Computed values

cadmium nickel vanadium oxide (CdNiV2O6) (P1, #1) by DFT-r2SCAN → maximum local spin moment 1.670 μ_B